Simulation summary

[DFT (r2SCAN)] Ba2Pd6P3 (space group P-62m): volume per atom = 20 Å^3/atom
[r2SCAN+rVV10] K3Pb2CeSe6 (space group C2/m): volume per atom = 30 Å^3/atom
[DFT (r2SCAN)] CoGaIO6 (space group P-31c): volume per atom = 11 Å^3/atom
[DFT (r2SCAN)] Zr2ZnSi (space group P21/m): volume per atom = 18 Å^3/atom
[DFT (r2SCAN)] Zr9Mo4Ir (space group P63/mmc): volume per atom = 21 Å^3/atom
[DFT (r2SCAN)] MnTi2Se4 (space group C2/m): volume per atom = 21 Å^3/atom
[DFT (r2SCAN)] LaMgGeSi (space group I41/amd): volume per atom = 22 Å^3/atom
[DFT (r2SCAN)] BaMgGaAl2 (space group Imm2): volume per atom = 24 Å^3/atom
[DFT (r2SCAN)] SrPd2Al9 (space group P6/mmm): volume per atom = 19 Å^3/atom
[r2SCAN+rVV10] Na3AmBi2 (space group P-3m1): volume per atom = 29 Å^3/atom
[r2SCAN+rVV10] Fr2Ag2TiS4 (space group P42/mcm): volume per atom = 28 Å^3/atom
[DFT (r2SCAN)] Y4Al2P (space group C2/m): volume per atom = 26 Å^3/atom
[DFT (r2SCAN)] Ru5Rh7 (space group Cmmm): volume per atom = 14 Å^3/atom
[r2SCAN+rVV10] Sr3GeTe4 (space group Pmn21): volume per atom = 36 Å^3/atom
[DFT (r2SCAN)] Sc5Pt4Ge6 (space group Immm): volume per atom = 18 Å^3/atom
[DFT (r2SCAN)] Mg5NiZn4 (space group P4/mmm): volume per atom = 17 Å^3/atom
[DFT (r2SCAN)] Hf3Ni2Si4 (space group C2/m): volume per atom = 15 Å^3/atom
[DFT (r2SCAN)] Ti4C2SbS (space group P-6m2): volume per atom = 14 Å^3/atom
[r2SCAN+rVV10] La2IrTe (space group R-3m): volume per atom = 30 Å^3/atom
[DFT (r2SCAN)] Ba3Pd2Ga2 (space group Immm): volume per atom = 30 Å^3/atom
[DFT (r2SCAN)] HfFeC (space group P-62m): volume per atom = 11 Å^3/atom
[DFT (r2SCAN)] Hf2Pt9Cu (space group P4/mmm): volume per atom = 16 Å^3/atom
[DFT (r2SCAN)] Pd5Pt4Al4 (space group I4/m): volume per atom = 14 Å^3/atom
[DFT (r2SCAN)] CsRbCuF6 (space group C2): volume per atom = 22 Å^3/atom